First-principles data

harmonic transition-state theory on optB88-vdW//rev-vdW-DF2 predicts that dissociation of adsorbed cyclo[C(CH2)CHCCHCH] into adsorbed cyclo[C(CH2)CCCHCH] and adsorbed H on the Al-terminated D023 ZrAl3(110) slab (remark: the same calculation in rev-vdW-DF2 missed its lab check on barriers) has a log10 of the forward rate constant in s⁻¹ (200 °C) of 5.5, a log10 of the forward rate constant in s⁻¹ (300 °C) of 6.8, a log10 of the forward rate constant in s⁻¹ (400 °C) of 7.8 and a log10 of the backward rate constant in s⁻¹ (300 °C, per site at unit coverages) of 4.5.
CCSD(T)//ωB97X-D3(BJ) gives the gas-phase dissociative electron attachment e⁻ + triaz → (CH3)2CHNNN⁻ + iPr (parent molecule: the neutral radical of the 1,3-diisopropyltriazenido ligand) (remark: not checked against measurements) a thermochemical threshold energy at 0 K of 0.60 eV.
LAK on r²SCAN geometries gives an O atom (bonded to 3 In and 1 Zn; 3.96 Å from the defect) at interstitial H (charge +1; as a hydroxyl; nearest metals In at 2.6 Å, In at 2.6 Å, In at 2.8 Å, Zn at 2.9 Å and Zn at 3.1 Å) in amorphous indium zinc oxide with an atomic In:Zn ratio of 1:1 (remark: such values missed their lab check; a learned potential made the glass) a quadrupole coupling C_Q of ¹⁷O of 2.50 MHz.
r²SCAN+rVV10 gives the reaction Si-C + HCl → Si-Cl + H-C of one molecule with one Si-C bond in amorphous SiOCN with 11% H (modelled as Si40O40N18C10H14) (at one 1.88 Å bond picked as typical, with the attacked Si bonded to 2 O and 2 C, and the leaving C to 2 H and 2 Si at angles of 106°, 107° and 120° to the bond) (remark: this method missed its lab check on reaction energies; the glass is a bond-switching model) a free energy of reaction (each gas at 1 bar, 25 °C) of 0.50 eV, a free energy of reaction (each gas at 1 bar, 400 °C) of 1.06 eV and a free energy of reaction (each gas at 1 bar, 900 °C) of 1.78 eV.
HSE06 ΔSCF predicts that a Ge atom (bonded to 4 O at 1.72 to 1.89 Å; 2.3 Å from the defect's centre; 2.2 Å into the amorphous GeO2 from the interface) at interstitial H (charge +1; 0.1 Å into the amorphous GeO2 from the interface) in a stack of GeO2 on Ge(001) (remark: atoms' shifts narrowly missed their lab check; one small model of the interface) has a core-level Ge 2p binding-energy shift (relative to the same atom without the defect) of 0.97 eV.
HISS gives Bi on Y's site in cubic Y2O3 (space group Ia-3) (on the Y site with 6 O neighbours at a mean 2.28 Å, net spin 1 μB at charge +1 and 0 μB at charge 0) (remark: one charge is never the lowest (negative U); the host also self-traps holes; such values missed their lab check) an emission width at 0 K (hole capture at charge 0) of 0.57 eV.
r²SCAN+rVV10 predicts that W(NtBu)2(NMe2)2 adsorbed on bare TiN(111), ending in Ti (coverage 0.68 per nm², intact) (remark: partly dissociated, with a bond stretched by over 18%; may include a change of the slab's magnetic state; the slab's magnetism is unchecked; the slab's magnetism is probably much exaggerated; at best metastable, as a reacted form is lower in r2SCAN+rVV10) has a shortest bond from adsorbate W to surface Ti of 2.51 Å, a shortest bond from adsorbate C to surface Ti of 2.42 Å, a shortest bond from adsorbate N to surface Ti of 2.12 Å, a shortest bond from adsorbate H to surface Ti of 2.12 Å, a largest change in W-N bond length on adsorption of 0.444 Å and a largest change in C-N bond length on adsorption of 0.091 Å.
HSE06 ΔSCF on r²SCAN+rVV10 geometries predicts that an F atom (bonded to B) of intact adsorbed BF3 on amorphous HfO2 bearing 6.7 fluorine atoms per square nanometer (0.84 nm⁻² coverage) (remark: not checked against measurements; one small patch, and a learned potential made the glass; the surface is metastable, as it has a lower form) has a core-level F 1s binding-energy shift (relative to F bonded to B in gaseous BF3) of -3.06 eV.
r²SCAN+rVV10 predicts that the etch step (*Si)SnF3 → *SiF + SnF2(g) (SnF2 leaving; once the site has reacted with 2 F2; Sn in place of the reacting Si atom) on Si(100)-(2×1), with one F on each dimer atom (1.18 nm² cell) (remark: may include the relief of strain in an etched pit) has a zero-point correction to the reaction energy (to the separated products) of -0.03 eV.
LAK on r²SCAN geometries predicts that an O atom (bonded to 3 In; 2.95 Å from the defect) at an O vacancy with one H 2.8 Å away (charge -1; as H on metal; the missing O was bonded to 3 In; the metals nearest to the vacant site are In at 1.4 Å, Zn at 2.0 Å, Zn at 2.4 Å, In at 2.5 Å and Zn at 3.2 Å) in amorphous indium zinc oxide with an atomic In:Zn ratio of 2:1 (remark: such values missed their lab check; a learned potential made the glass; the structure isn't a minimum in HSE06; it may ionize in a larger cell; metals trap two of the electrons, and in HSE06 such forms are almost never as stable as charge +1) has a quadrupole coupling C_Q of ¹⁷O of 4.60 MHz.
RPBE//rev-vdW-DF2 predicts that the reaction Ru(C2H5)Cp(CO)2* → RuCp(CO)2* + C2H5* on Ru(10-15) precovered with 8.9 CO per nm² (surface cell area 1.69 nm²) (remark: the barrier may be far too high, as the path may not begin at the reactant's lowest pose; the reactant is unbound in this method, so this means little) has an activation barrier from the adsorbed reactant of 0.75 eV.
r²SCAN+rVV10 predicts that the band of the bend of IrH bonded to 9 Ir (the higher in wavenumber of 2 such; one mode per cell) at the reacting site after the step H2O → OH* + H* (H2O dissociates at a bond to H) on bare (111)-oriented Ir (cell area 1.0 nm²) (remark: such values missed their lab check in r2SCAN+rVV10; the product may have lower forms) has a harmonic wavenumber of 550 cm-1 and a harmonic wavenumber with D in place of H of 389 cm-1.
LDA predicts that 6-layer WS2 with AbA BcB AbA BcB CaC BcB stacking (stacking listed bottom to top, anions in uppercase) (remark: not checked against measurements) has a valence band maximum relative to the vacuum above of -5.253 eV and a conduction band minimum relative to the vacuum above of -4.343 eV.
PW6B95-D3(BJ)//ωB97X-D3(BJ) (ωB97X-V for some structures) gives the protonolysis reaction WF6 + CH3C(O)OH → W(CH3C(O)O)F5 + HF in the gas phase (remark: the same calculation in ωB97M-V missed its lab check on activation energies) an activation enthalpy at 298 K (from separated reactants, singlet path) of 44.1 kJ/mol.
ωB97M-V/C-PCM//B3LYP-D4 gives the aqueous cleavage of the Si-O bond of SiF-O at a bridgehead of the cage Si(OSiH2O)3SiH (a cluster model of SiO2) by F⁻ (3 further explicit waters, etchant at 1 mol/L, associative path) (remark: this method missed its lab check) a Gibbs energy barrier at 25 °C (largest rise from the reactants or any minimum reached first) of 48.2 kJ/mol and a log10 of the Eyring rate per bond in s⁻¹ (25 °C, 1 mol/L of etchant) of 4.4.
RPBE//r²SCAN+rVV10 gives the etch step CF4(g) → CF3 (near the surface, with no covalent bond to it) + F (on 1 Ga) (CF4 breaking its C-F bond) on clean GaP(110) slab (1.25 nm² surface cell) (remark: not checked against measurements; a spin crossing wasn't calculated) an activation barrier (from the adsorbed state) of 1.97 eV, a transition-state energy (relative to the separated reactants) of 2.14 eV and an overall barrier (largest rise from any state to a later one) of 2.15 eV.